Computed values

transition-state theory on rev-vdW-DF2//r²SCAN+rVV10 (no better than guessing on published processes) predicts that the initial uptake of (cyclopentadienyl)tris(dimethylamido)hafnium after the inhibitor 3-hexyne (100 Pa; a full layer wherever it stays) on clean copper (111) versus OH-terminated amorphous HfO$_2$ (6.7 OH/nm²) (precursor pressure at the surface 10 Pa) (remark: this method missed its lab check on sticking probabilities; first steps on ideal surfaces, not a film's selectivity; one patch of a glass that a learned potential made; this approach missed its lab check on selectivity; uptake on Cu(111) is rough) has a decadic logarithm of the uptake rate ratio r(Cu(111))/r(HfO$_2$) at 150 °C of -1.6, a decadic logarithm of the uptake rate ratio r(Cu(111))/r(HfO$_2$) at 250 °C of -15.8 and a decadic logarithm of the uptake rate ratio r(Cu(111))/r(HfO$_2$) at 350 °C of -2.8.